{"formula": "AuSbO3", "sg": "C2/m", "xc": "DFT-r2SCAN", "bare plasma frequency ωpl [eV]": 0.40, "RMS Fermi velocity [×10⁵ m/s]": 1.82, "bulk resistivity × electron mean free path [×10⁻¹⁶ Ω m²]": 656, "minimum unscreened plasma frequency [eV]": 0.31, "highest plasma frequency ωp in any direction [eV]": 0.46, "product of bulk resistivity and mean free path (ρ0λ) along the optimal axis [×10⁻¹⁶ Ω m²]": 518}
{"formula": "HfRhIrPt", "sg": "Pmmm", "xc": "DFT-r2SCAN", "bare plasma frequency ωpl [eV]": 5.48, "RMS Fermi velocity [×10⁵ m/s]": 6.18, "bulk resistivity × electron mean free path [×10⁻¹⁶ Ω m²]": 10.5, "minimum unscreened plasma frequency [eV]": 5.25, "highest plasma frequency ωp in any direction [eV]": 5.73, "product of bulk resistivity and mean free path (ρ0λ) along the optimal axis [×10⁻¹⁶ Ω m²]": 9.69}
{"formula": "InSbSe2", "sg": "R-3m", "xc": "r²SCAN+rVV10", "bare plasma frequency ωpl [eV]": 1.39, "RMS Fermi velocity [×10⁵ m/s]": 6.63, "bulk resistivity × electron mean free path [×10⁻¹⁶ Ω m²]": 175, "minimum unscreened plasma frequency [eV]": 1.24, "highest plasma frequency ωp in any direction [eV]": 1.46, "product of bulk resistivity and mean free path (ρ0λ) along the optimal axis [×10⁻¹⁶ Ω m²]": 160}
{"formula": "Hf4CTe5", "sg": "C2/m", "xc": "DFT-r2SCAN", "bare plasma frequency ωpl [eV]": 2.59, "RMS Fermi velocity [×10⁵ m/s]": 3.72, "bulk resistivity × electron mean free path [×10⁻¹⁶ Ω m²]": 29.2, "minimum unscreened plasma frequency [eV]": 1.42, "highest plasma frequency ωp in any direction [eV]": 3.67, "product of bulk resistivity and mean free path (ρ0λ) along the optimal axis [×10⁻¹⁶ Ω m²]": 15.5}
{"formula": "BaSrRh2Ge2", "sg": "P4mm", "xc": "r²SCAN+rVV10", "bare plasma frequency ωpl [eV]": 2.69, "RMS Fermi velocity [×10⁵ m/s]": 3.88, "bulk resistivity × electron mean free path [×10⁻¹⁶ Ω m²]": 27.6, "minimum unscreened plasma frequency [eV]": 2.47, "highest plasma frequency ωp in any direction [eV]": 3.07, "product of bulk resistivity and mean free path (ρ0λ) along the optimal axis [×10⁻¹⁶ Ω m²]": 21.4}
{"formula": "CaCo2CP", "sg": "Cmcm", "xc": "DFT-r2SCAN", "bare plasma frequency ωpl [eV]": 3.57, "RMS Fermi velocity [×10⁵ m/s]": 4.37, "bulk resistivity × electron mean free path [×10⁻¹⁶ Ω m²]": 17.5, "minimum unscreened plasma frequency [eV]": 2.84, "highest plasma frequency ωp in any direction [eV]": 4.08, "product of bulk resistivity and mean free path (ρ0λ) along the optimal axis [×10⁻¹⁶ Ω m²]": 14.1}
{"formula": "ordered SrIn0.5Al0.5", "sg": "P4/mmm", "xc": "DFT-r2SCAN", "bare plasma frequency ωpl [eV]": 5.25, "RMS Fermi velocity [×10⁵ m/s]": 7.98, "bulk resistivity × electron mean free path [×10⁻¹⁶ Ω m²]": 15.1, "minimum unscreened plasma frequency [eV]": 5.13, "highest plasma frequency ωp in any direction [eV]": 5.31, "product of bulk resistivity and mean free path (ρ0λ) along the optimal axis [×10⁻¹⁶ Ω m²]": 14.3}
{"formula": "4H-copper", "sg": "P6_3/mmc", "experimental value": "Cu (Fm-3m): plasma energy 9.3 eV (optical constants)", "xc": "DFT-r2SCAN", "bare plasma frequency ωpl [eV]": 9.03, "RMS Fermi velocity [×10⁵ m/s]": 11.0, "bulk resistivity × electron mean free path [×10⁻¹⁶ Ω m²]": 6.72, "minimum unscreened plasma frequency [eV]": 8.87, "highest plasma frequency ωp in any direction [eV]": 9.34, "product of bulk resistivity and mean free path (ρ0λ) along the optimal axis [×10⁻¹⁶ Ω m²]": 6.65}
{"formula": "SmRh4B4", "sg": "P4_2/nmc", "xc": "DFT-r2SCAN", "bare plasma frequency ωpl [eV]": 3.67, "RMS Fermi velocity [×10⁵ m/s]": 3.51, "bulk resistivity × electron mean free path [×10⁻¹⁶ Ω m²]": 14.1, "minimum unscreened plasma frequency [eV]": 2.82, "highest plasma frequency ωp in any direction [eV]": 4.02, "product of bulk resistivity and mean free path (ρ0λ) along the optimal axis [×10⁻¹⁶ Ω m²]": 12.2}
{"formula": "CrNi9Cu2", "sg": "P4/mmm", "xc": "DFT-r2SCAN", "bare plasma frequency ωpl [eV]": 3.45, "RMS Fermi velocity [×10⁵ m/s]": 2.66, "bulk resistivity × electron mean free path [×10⁻¹⁶ Ω m²]": 12.3, "minimum unscreened plasma frequency [eV]": 3.15, "highest plasma frequency ωp in any direction [eV]": 3.60, "product of bulk resistivity and mean free path (ρ0λ) along the optimal axis [×10⁻¹⁶ Ω m²]": 11.3}
{"formula": "CaScB12", "sg": "P4/mmm", "xc": "DFT-r2SCAN", "bare plasma frequency ωpl [eV]": 3.03, "RMS Fermi velocity [×10⁵ m/s]": 5.92, "bulk resistivity × electron mean free path [×10⁻¹⁶ Ω m²]": 32.3, "minimum unscreened plasma frequency [eV]": 2.35, "highest plasma frequency ωp in any direction [eV]": 3.31, "product of bulk resistivity and mean free path (ρ0λ) along the optimal axis [×10⁻¹⁶ Ω m²]": 27.0}
{"formula": "Ca4MgIn", "sg": "C2/m", "xc": "DFT-r2SCAN", "bare plasma frequency ωpl [eV]": 3.88, "RMS Fermi velocity [×10⁵ m/s]": 5.39, "bulk resistivity × electron mean free path [×10⁻¹⁶ Ω m²]": 19.4, "minimum unscreened plasma frequency [eV]": 2.78, "highest plasma frequency ωp in any direction [eV]": 4.48, "product of bulk resistivity and mean free path (ρ0λ) along the optimal axis [×10⁻¹⁶ Ω m²]": 15.0}